Calculated properties

crystal & symmetry & functional & formation energy [eV/atom] \\
\hline
K3RbBeP2 & R3m, rhombohedral & SevenNet-l3i5+D3(BJ) (machine-learned potential) & -0.4 \\
CsRbK2ZnAs2 & R3m & DFT (PBEsol) & -0.4 \\